- O vacancy with added S near the amorphous HfO$_{2}$/amorphous In$_{2}$O$_{3}$ interface, depth in a-HfO$_{2}$ = 2.0 Å, relative to interface 1: DFT (r2SCAN) (remark: one site in one model; a metastable level in HSE06; includes a wider rearrangement of the stack; the same calculation in HSE06 missed its lab check) defect level (+3/+2) above E$_{V}$ of a-In$_{2}$O$_{3}$ 0.20 eV
- polar orthorhombic (Pca21) Hf$_{0.5}$Zr$_{0.5}$O$_{2}$ with Ce on 6.25% of the cation sites, uniform switching through the tetragonal structure, (111) film, ε$_{biax}$ = -2%, one quasirandom Hf$_{15}$Zr$_{15}$Ce$_{2}$O$_{64}$ cell: HSE06 on r²SCAN+rVV10 geometries calculated band gap (at the transition state) 4.29 eV
- amorphous In-Ga-Zn oxide (In:Ga:Zn = 1:2:1), O atom (bonded to 1 In, 1 Ga and 1 Zn; to 1 In, 1 Ga and 2 Zn without the defect; 2.77 Å from the defect) at interstitial H (charge -1; as H on metal; nearest metals Zn at 1.6 Å, Ga at 1.8 Å, In at 3.1 Å, Ga at 3.2 Å and Ga at 3.2 Å): DFT (r2SCAN) (remark: such values missed their lab check; a learned potential made the glass; usually not the lowest form at this charge) ¹⁷O quadrupole coupling C_Q (eQV_zz/h) 4.81 MHz, asymmetry parameter η of the electric field gradient tensor 0.22
- anatase TiO$_{2}$, Ir$_{Ti}$, atoms exchanged with reservoirs of the pure elements: hybrid DFT (HSE06) (remark: a hybrid suits this metal reservoir poorly; not checked against measurements) formation energy for E$_{F}$ in the middle of the band gap 8.31 eV, thermodynamically stable charge state at E$_{F}$ = E$_{VBM}$ + E$_{g}$/2 1 e, formation energy (charge +4, Fermi level at VBM) 3.54 eV, formation energy (charge +3, Fermi level at VBM) 4.04 eV, formation energy (charge +2, Fermi level at VBM) 4.81 eV, formation energy (charge +1, Fermi level at VBM) 6.47 eV
- Co [P6$_{3}$/mmc], free-standing 0.2 nm thick (0001) film, 1 monolayer: RPBE on rescaled PBEsol geometries (remark: this method missed its lab check on elements' work functions) work function 4.79 eV
- cubic diamond (C), Cu$_{C}$, charge -2, spin 1/2, about Cs symmetry, nucleus: Cu with 6 C at 1.78 to 2.49 Å, part of the defect and with the most spin: hybrid DFT (HSE06) (remark: transition-metal guests' couplings missed their lab check; the orbital term is left out, and may be large) ⁶³Cu anisotropic hyperfine constant b (A∥ = a + 2b) 204 MHz
- Si0.5Ge0.5(100)-(2×1), with one H on each dimer atom, after replacing 6.5 H per nm² by Br, reaction H(surface) + HBr(g) → Br(surface) + H2(g), 1.23 nm² cell: rev-vdW-DF2//r²SCAN+rVV10 (remark: r2SCAN+rVV10 missed its lab check on metals; one random arrangement of the alloy) cumulative average reaction energy up to this coverage, starting from zero -0.83 eV, average reaction energy from 4.9 per nm² to this coverage -0.71 eV
- adsorbed CH$_{2}$N on Mo(110): rev-vdW-DF2 (remark: this method missed its lab check) formation energy w.r.t. CH$_{4}$(g) + NH$_{3}$(g) + H$_{2}$(g) -0.14 eV
- silanol-terminated SiO$_{2}$ (α-cristobalite, (101) face) with 4.9 single ≡Si–OH sites per nm², surface O atom (bonded to H and Si, and to Hf of the adsorbate; level with the adsorbate-free surface's top heavy atom) beside the adsorbed product of the step O-Hf(NEt2)3* → O-HfH(NEt2)2* + EtN=CHMe (earlier: Hf(NEt2)4 binds at O-H and loses NEt2 as HNEt2), adsorbed at a surface density of 0.61 × 10¹⁴ per cm²: r²SCAN on r²SCAN+rVV10 geometries (remark: the product may have lower forms) ground-state QTAIM charge of O -1.48 e, Bader charge on O in the core-hole state, including the charge of the hole -0.91 e
- B replacing one P atom in isolated phosphorene: r²SCAN+rVV10+SOC (remark: such values missed their lab check) acceptor ionization energy (0/-1) 1.16 eV, charge-state transition level (0/-1) under the CBM -0.12 eV, position of the 0/-1 defect transition level relative to E$_{vac}$ -4.04 eV
- Ge:C (Fd-3m, [C] = 8.1×10²⁰ cm⁻³, 1.85% of Ge sites), periodic dopants in the neutral charge state, undoped r2SCAN lattice vectors, spin-orbit effects omitted, bottom of the conduction band taken at L: HSE06 on r²SCAN geometries (remark: not checked against measurements; the doped cell is a semimetal) conduction band velocity normalized to the undoped band's at the level one electron per dopant would reach (corrected for the dopant array's band folding) 0.92, unfolded conduction-band spectral weight at the Fermi level expected for one electron per dopant 83 %, C character of the CB (at E$_{F}$ for 1 e⁻ per dopant) 4.1 %, fraction of the conduction band on the replaced host atom prior to doping, at the filling level for one electron per dopant 1.9 %
- gas-phase ligand exchange Cu(dmap)2 + SiH2Cl2 → Cu(dmap)Cl + SiH2ClOCH(CH2N(CH3)2)(CH3), dmap: 1-dimethylamino-2-propoxide: ωB97M-V//ωB97X-D3(BJ) (remark: not checked against measurements) ΔH of reaction at 298 K -36.2 kJ mol⁻¹, Gibbs free energy of the products relative to the reactants at 100 °C and 1 bar -46.5 kJ mol⁻¹, Gibbs free energy of the products relative to the reactants at 200 °C and 1 bar -49.4 kJ mol⁻¹, Gibbs free energy of the products relative to the reactants at 300 °C and 1 bar -52.2 kJ mol⁻¹, Gibbs free energy of the products relative to the reactants at 400 °C and 1 bar -55.0 kJ mol⁻¹